Simulation summary

pristine (10-10) facet of β-phase Si3N4, surface N atom (bonded to 2 Si, and to Si of the adsorbate; level with the adsorbate-free surface's top heavy atom) beside reacted SiMe3Cl (split into C3H9Si (on N) and Cl (on Si)), at a coverage of 0.76/nm² by r2SCAN+rVV10 (remark: other products may be lower) => d_min(N–Si) 1.70 Å, longest N–Si bond 1.72 Å, bond length between surface N and adsorbate Si 1.80 Å